{"compound": "W4Ti", "space_group": "I4/m", "method": "MACE-MPA-0 (machine-learned potential)", "C44 [GPa]": 100.2, "Poisson's ratio νH in the Hill approximation": 0.324, "longitudinal sound speed in the polycrystalline material [km/s]": 5.269, "transverse sound velocity vt of the polycrystalline aggregate [km/s]": 2.687, "Debye temperature from elastic wave velocities [K]": 355.1}
{"compound": "ordered Cs1.5Na1.5As", "space_group": "R-3m", "method": "SevenNet-l3i5 (machine-learned potential)", "C44 [GPa]": 6.45, "Poisson's ratio νH in the Hill approximation": 0.307, "longitudinal sound speed in the polycrystalline material [km/s]": 2.525, "transverse sound velocity vt of the polycrystalline aggregate [km/s]": 1.332, "Debye temperature from elastic wave velocities [K]": 128.1}
{"compound": "Ir2Sc3Mg", "space_group": "P4/mmm", "method": "PET-MAD-S 1.6 (machine-learned potential)", "C44 [GPa]": 54.85, "Poisson's ratio νH in the Hill approximation": 0.309, "longitudinal sound speed in the polycrystalline material [km/s]": 3.836, "transverse sound velocity vt of the polycrystalline aggregate [km/s]": 2.018, "Debye temperature from elastic wave velocities [K]": 250.6}
{"compound": "Zn2NiHf", "space_group": "F-43m", "method": "DFT-LDA", "C44 [GPa]": 72.48, "Poisson's ratio νH in the Hill approximation": 0.375, "longitudinal sound speed in the polycrystalline material [km/s]": 4.409, "transverse sound velocity vt of the polycrystalline aggregate [km/s]": 1.972, "Debye temperature from elastic wave velocities [K]": 276.7}
{"compound": "ordered PdIn0.5Al0.5", "space_group": "P4/mmm", "method": "MACE-MPA-0 (machine-learned potential)", "C44 [GPa]": 40.44, "Poisson's ratio νH in the Hill approximation": 0.369, "longitudinal sound speed in the polycrystalline material [km/s]": 4.272, "transverse sound velocity vt of the polycrystalline aggregate [km/s]": 1.943, "Debye temperature from elastic wave velocities [K]": 257.9}
{"compound": "ordered GaAs0.5Sb0.5", "space_group": "P4/nmm", "method": "GGA-PBEsol", "C44 [GPa]": 24.57, "Poisson's ratio νH in the Hill approximation": 0.297, "longitudinal sound speed in the polycrystalline material [km/s]": 3.603, "transverse sound velocity vt of the polycrystalline aggregate [km/s]": 1.937, "Debye temperature from elastic wave velocities [K]": 233.4}
{"compound": "GaScYN3", "space_group": "P3m1", "method": "PET-OMat-S (machine-learned potential)", "C44 [GPa]": 61.66, "Poisson's ratio νH in the Hill approximation": 0.356, "longitudinal sound speed in the polycrystalline material [km/s]": 6.616, "transverse sound velocity vt of the polycrystalline aggregate [km/s]": 3.125, "Debye temperature from elastic wave velocities [K]": 457.4}
{"compound": "ordered Ba0.5Sr0.5F", "space_group": "R-3m", "method": "PET-MAD-S 1.6 (machine-learned potential)", "C44 [GPa]": 18.14, "Poisson's ratio νH in the Hill approximation": 0.267, "longitudinal sound speed in the polycrystalline material [km/s]": 4.008, "transverse sound velocity vt of the polycrystalline aggregate [km/s]": 2.260, "Debye temperature from elastic wave velocities [K]": 245.3}
{"compound": "MoTiNb2", "space_group": "Fm-3m", "method": "GGA-PBEsol", "C44 [GPa]": 28.13, "direction-averaged Drude plasma frequency [eV]": 7.628, "orientation-averaged ρλ product [10⁻¹⁶ Ω m²]": 4.540, "Poisson's ratio νH in the Hill approximation": 0.403, "longitudinal sound speed in the polycrystalline material [km/s]": 5.340, "transverse sound velocity vt of the polycrystalline aggregate [km/s]": 2.152}
{"compound": "PbCs2Cl5Br", "space_group": "I4mm", "method": "PET-OMat-S+D3(BJ) (machine-learned potential)", "C44 [GPa]": 7.30, "Poisson's ratio νH in the Hill approximation": 0.287, "longitudinal sound speed in the polycrystalline material [km/s]": 2.144, "transverse sound velocity vt of the polycrystalline aggregate [km/s]": 1.171, "Debye temperature from elastic wave velocities [K]": 121.0}
{"compound": "nickel digermanide (NiGe2)", "space_group": "Fm-3m", "method": "DFT-LDA", "C44 [GPa]": 33.11, "Poisson's ratio νH in the Hill approximation": 0.376, "longitudinal sound speed in the polycrystalline material [km/s]": 4.781, "transverse sound velocity vt of the polycrystalline aggregate [km/s]": 2.129, "Debye temperature from elastic wave velocities [K]": 290.5}
{"compound": "AgPdYMg", "space_group": "F-43m", "method": "DFT-LDA", "C44 [GPa]": 20.35, "Poisson's ratio νH in the Hill approximation": 0.399, "longitudinal sound speed in the polycrystalline material [km/s]": 4.129, "transverse sound velocity vt of the polycrystalline aggregate [km/s]": 1.691, "Debye temperature from elastic wave velocities [K]": 214.5}
{"compound": "Ga3InPSb3", "space_group": "P3m1", "method": "GAM", "C44 [GPa]": 22.31, "Poisson's ratio νH in the Hill approximation": 0.235, "theoretical Vickers hardness (Hv, empirical model) [GPa]": 3.791, "longitudinal sound speed in the polycrystalline material [km/s]": 3.843, "transverse sound velocity vt of the polycrystalline aggregate [km/s]": 2.261, "Debye temperature from elastic wave velocities [K]": 238.9}
{"compound": "In3AuSb2Te2", "space_group": "P-4m2", "method": "optB88-vdW", "C44 [GPa]": 18.64, "Poisson's ratio νH in the Hill approximation": 0.339, "longitudinal sound speed in the polycrystalline material [km/s]": 3.114, "transverse sound velocity vt of the polycrystalline aggregate [km/s]": 1.537, "Debye temperature from elastic wave velocities [K]": 155.3}
{"compound": "OsBaAsO6", "space_group": "P312", "method": "MACE-MPA-0 (machine-learned potential)", "remark": "not the ground state", "C44 [GPa]": 30.77, "Poisson's ratio νH in the Hill approximation": 0.311, "longitudinal sound speed in the polycrystalline material [km/s]": 4.707, "transverse sound velocity vt of the polycrystalline aggregate [km/s]": 2.465, "Debye temperature from elastic wave velocities [K]": 332.1}
{"compound": "AgCa2SrN", "space_group": "P4/mmm", "method": "PET-OMAD-S (machine-learned potential)", "C44 [GPa]": 21.93, "Poisson's ratio νH in the Hill approximation": 0.255, "longitudinal sound speed in the polycrystalline material [km/s]": 4.522, "transverse sound velocity vt of the polycrystalline aggregate [km/s]": 2.594, "Debye temperature from elastic wave velocities [K]": 297.0}
{"compound": "BiZn2Ba2SbF2", "space_group": "P4mm", "method": "PET-MAD-S 1.6 (machine-learned potential)", "remark": "doubtful: the cell is unstable against strain in DFT", "C44 [GPa]": 24.20, "Poisson's ratio νH in the Hill approximation": 0.262, "longitudinal sound speed in the polycrystalline material [km/s]": 3.220, "transverse sound velocity vt of the polycrystalline aggregate [km/s]": 1.828, "Debye temperature from elastic wave velocities [K]": 208.1}
{"compound": "GaInNAs", "space_group": "P3m1", "method": "GGA-PBEsol", "C44 [GPa]": 32.70, "Poisson's ratio νH in the Hill approximation": 0.305, "longitudinal sound speed in the polycrystalline material [km/s]": 4.828, "transverse sound velocity vt of the polycrystalline aggregate [km/s]": 2.557, "Debye temperature from elastic wave velocities [K]": 319.7}
{"compound": "Ti3N", "space_group": "P6_322", "method": "MACE-MPA-0 (machine-learned potential)", "C44 [GPa]": 64.38, "Poisson's ratio νH in the Hill approximation": 0.291, "longitudinal sound speed in the polycrystalline material [km/s]": 6.923, "transverse sound velocity vt of the polycrystalline aggregate [km/s]": 3.759, "Debye temperature from elastic wave velocities [K]": 519.6}
{"compound": "GaCd2AgSe4", "space_group": "I-42m", "method": "DFT-LDA", "C44 [GPa]": 25.24, "highest Γ-point phonon frequency of the simulation cell [cm^-1]": 241.7, "Poisson's ratio νH in the Hill approximation": 0.363, "longitudinal sound speed in the polycrystalline material [km/s]": 3.829, "transverse sound velocity vt of the polycrystalline aggregate [km/s]": 1.775, "Debye temperature from elastic wave velocities [K]": 201.9}
{"compound": "WZn2CaO6", "space_group": "R3", "method": "MACE-MPA-0+D3(BJ) (machine-learned potential)", "C44 [GPa]": 52.66, "Poisson's ratio νH in the Hill approximation": 0.313, "longitudinal sound speed in the polycrystalline material [km/s]": 5.881, "transverse sound velocity vt of the polycrystalline aggregate [km/s]": 3.069, "Debye temperature from elastic wave velocities [K]": 444.1}
{"compound": "calcite-type GaBO3", "space_group": "R-3c", "method": "r²SCAN", "C44 [GPa]": 95.83, "highest Γ-point phonon frequency of the simulation cell [cm^-1]": 1237, "Poisson's ratio νH in the Hill approximation": 0.267, "longitudinal sound speed in the polycrystalline material [km/s]": 8.641, "transverse sound velocity vt of the polycrystalline aggregate [km/s]": 4.870, "Debye temperature from elastic wave velocities [K]": 786.8}
{"compound": "Co3SiAl2", "space_group": "P4/mmm", "method": "HSE12", "remark": "doubtful", "C44 [GPa]": 123.3, "Poisson's ratio νH in the Hill approximation": 0.199, "longitudinal sound speed in the polycrystalline material [km/s]": 6.771, "transverse sound velocity vt of the polycrystalline aggregate [km/s]": 4.153, "Debye temperature from elastic wave velocities [K]": 611.3}
{"compound": "Ta2CO", "space_group": "P3m1", "method": "MACE-MPA-0 (machine-learned potential)", "C44 [GPa]": 29.71, "Poisson's ratio νH in the Hill approximation": 0.424, "longitudinal sound speed in the polycrystalline material [km/s]": 4.504, "transverse sound velocity vt of the polycrystalline aggregate [km/s]": 1.637, "Debye temperature from elastic wave velocities [K]": 233.2}
{"compound": "Au2HfSc2", "space_group": "P-3m1", "method": "PET-MAD-S 1.6 (machine-learned potential)", "C44 [GPa]": 37.13, "Poisson's ratio νH in the Hill approximation": 0.374, "longitudinal sound speed in the polycrystalline material [km/s]": 3.824, "transverse sound velocity vt of the polycrystalline aggregate [km/s]": 1.718, "Debye temperature from elastic wave velocities [K]": 206.2}
{"compound": "ordered Sc0.5In0.5N", "space_group": "R-3m", "method": "PET-OMAD-S (machine-learned potential)", "C44 [GPa]": 82.30, "Poisson's ratio νH in the Hill approximation": 0.258, "longitudinal sound speed in the polycrystalline material [km/s]": 6.919, "transverse sound velocity vt of the polycrystalline aggregate [km/s]": 3.951, "Debye temperature from elastic wave velocities [K]": 573.5}
{"compound": "TaHfCS", "space_group": "P-6m2", "method": "PET-MAD-S 1.6 (machine-learned potential)", "C44 [GPa]": 134.1, "Poisson's ratio νH in the Hill approximation": 0.240, "longitudinal sound speed in the polycrystalline material [km/s]": 5.335, "transverse sound velocity vt of the polycrystalline aggregate [km/s]": 3.120, "Debye temperature from elastic wave velocities [K]": 425.6}
{"compound": "CsSrTlCl6", "space_group": "P312", "method": "PET-MAD-S 1.6+D3(BJ) (machine-learned potential)", "C44 [GPa]": 6.58, "Poisson's ratio νH in the Hill approximation": 0.376, "longitudinal sound speed in the polycrystalline material [km/s]": 2.383, "transverse sound velocity vt of the polycrystalline aggregate [km/s]": 1.063, "Debye temperature from elastic wave velocities [K]": 107.0}
{"compound": "L12 TiNi3", "space_group": "Pm-3m", "method": "GAM", "C44 [GPa]": 132.6, "Poisson's ratio νH in the Hill approximation": 0.248, "longitudinal sound speed in the polycrystalline material [km/s]": 6.107, "transverse sound velocity vt of the polycrystalline aggregate [km/s]": 3.537, "Debye temperature from elastic wave velocities [K]": 513.2}
{"compound": "BeMgSn2Sb4", "space_group": "I-42m", "method": "rVV10", "C44 [GPa]": 27.21, "Poisson's ratio νH in the Hill approximation": 0.287, "longitudinal sound speed in the polycrystalline material [km/s]": 3.746, "transverse sound velocity vt of the polycrystalline aggregate [km/s]": 2.046, "Debye temperature from elastic wave velocities [K]": 213.2}
{"compound": "Mg2Mn2S3Se", "space_group": "R3m", "method": "PET-OMat-S (machine-learned potential)", "remark": "not the ground state", "C44 [GPa]": 15.35, "Poisson's ratio νH in the Hill approximation": 0.353, "longitudinal sound speed in the polycrystalline material [km/s]": 5.160, "transverse sound velocity vt of the polycrystalline aggregate [km/s]": 2.460, "Debye temperature from elastic wave velocities [K]": 287.7}
{"compound": "Al5Mo", "space_group": "P6_322", "method": "PET-OMAD-S (machine-learned potential)", "C44 [GPa]": 99.50, "Poisson's ratio νH in the Hill approximation": 0.205, "longitudinal sound speed in the polycrystalline material [km/s]": 7.715, "transverse sound velocity vt of the polycrystalline aggregate [km/s]": 4.701, "Debye temperature from elastic wave velocities [K]": 625.1}